First-principles data

## monoclinic MnSO3F [No. 14]
PBE+U results
energy of formation: -1.96 eV per atom

## monoclinic Ti2CoNiSi2 [No. 11]
PBE results
energy of formation: -0.83 eV per atom

## orthorhombic Pt2Ge [No. 62]
PBEsol results
remark: doubtful
energy of formation: -0.36 eV per atom

## tetragonal Cd7Sn [No. 123]
RPBE results
remark: doubtful: it includes the strain energy of another functional's geometry
energy of formation: 0.05 eV per atom

## Mg8S5Se3 [P3m1]
PBE+D3(BJ) results
energy of formation: -1.39 eV per atom

## tetragonal MgCdGa [No. 119]
PBEsol results
energy of formation: 0.15 eV per atom

## cubic Li2AgSn [No. 225]
r²SCAN results
energy of formation: -0.28 eV per atom

## monoclinic TiWGe2Si2 [No. 5]
r²SCAN results
energy of formation: -0.21 eV per atom

## orthorhombic IrAuGe2 [No. 31]
PBE results
energy of formation: -0.06 eV per atom

## trigonal ordered GaSb0.25As0.75 [No. 156]
LDA results
energy of formation: -0.25 eV per atom

## cubic GeZrO3 [No. 221]
PBEsol results
energy of formation: -2.09 eV per atom

## orthorhombic In2NP [No. 31]
PET-OMat-S (machine-learned potential) results
energy of formation: 0.02 eV per atom

## trigonal Zn2Ga2S5 [No. 164]
LDA results
energy of formation: -0.81 eV per atom

## Sc3Al2InN6 [P-1], P-1 order with 36% unlike pairs
PBEsol results
energy of formation: -1.37 eV per atom

## ScLuO3 [R-3c]
SevenNet-l3i5 (machine-learned potential) results
energy of formation: -3.39 eV per atom

## orthorhombic TiNiSi4 [No. 38]
PBEsol results
energy of formation: -0.31 eV per atom